Simulation summary

Q: What does PBE0 give for AlGa₂In₃Sb₆ (Pm) (remark: doubtful: it includes the strain energy of another functional's geometry)?
A: The energy of mixing from In5AlSb6 and Ga5AlSb6 in the Pm structure is 7.949 meV/atom.